- brownmillerite-type dicalcium aluminate, hole transport: HSE06 + spin-orbit coupling peak τ-scaled power factor σS²/τ at room temperature 8.5 ×10¹⁰ W/(m K² s), peak τ-scaled power factor σS²/τ at 600 K 17 ×10¹⁰ W/(m K² s), peak τ-scaled power factor σS²/τ at 900 K 26 ×10¹⁰ W/(m K² s)
- ScTiTaO<sub>6</sub> (P4<sub>2</sub>nm, No. 102), n-type carriers: HSE06 + spin-orbit coupling 900 K Seebeck coefficient when doped to 1e+18 carriers per cubic centimeter -789 μV/K, 900 K Seebeck coefficient when doped to 1e+19 carriers per cubic centimeter -591 μV/K, 900 K Seebeck coefficient when doped to 1e+20 carriers per cubic centimeter -392 μV/K, 900 K Seebeck coefficient when doped to 1e+21 carriers per cubic centimeter -196 μV/K
- AgZnPS<sub>4</sub> (Pna2<sub>1</sub>, No. 33): DFT-r2SCAN vibrational free energy at 50 K 43 meV per atom, vibrational free energy at 100 K 39 meV per atom, vibrational free energy at 200 K 22 meV per atom, vibrational free energy at 298 K -5 meV per atom, vibrational free energy at 600 K -127 meV per atom, vibrational free energy at 1000 K -347 meV per atom
- BaAlGeH (P3m1, No. 156), 300 K: DFT-r2SCAN κ<sub>lat</sub> (a axis) 9.4 W m-1 K-1, lattice thermal conductivity along the b axis 9.4 W m-1 K-1, phonon thermal conductivity parallel to c 6.5 W m-1 K-1